Simulation summary

Calculations on a 2D form of BiSb₃Te₆ with DFT (LDA) yield an electron affinity of 4.48 eV.

With DFT (LDA), we obtain for a 2D form of GeSb₂S₂Te₂ in R3m (2 layers thick) (remark: doubtful) an electron affinity of 3.39 eV.